Task: estimate the HSE06-D3(BJ)//r2SCAN+rVV10 result for the reaction O-AlMeCl* + OH → O-AlCl(OH)* + Me (ligand's substitution by a radical; following O-H* + AlMe2Cl → O-AlMeCl* + CH4; the grafted Al is bonded to one O and one OH of the surface) on hydroxylated α-cristobalite SiO2(101) with 4.9 single silanols per nm² (surface supercell of 1.63 nm²) (remark: not checked against measurements; the surface has already gained unpaired spins).
Answer: adsorption energy before reaction (negative if bound) -1.44 eV

Q: What does RPBE//r2SCAN+rVV10 give for the etch step (*Ge)2(*GeH)Ge(OH) + HCl(g) → (*Ge)2(*GeH)GeCl + H2O(g) (HCl replacing OH) on Ge(100)-(2×1), with one OH and one H on each dimer, and every OH on the same side of the row (at the Ge that starts bonded to O at 1.80, Ge at 2.44, Ge at 2.45 and Ge at 2.52 Å, whose 1.80 Å bond breaks, 1.28 nm² cell) (remark: not checked against measurements; a proton is already shared or passed in the adsorbed state)?
A: The reactant adsorption energy (negative if bound) is -0.14 eV.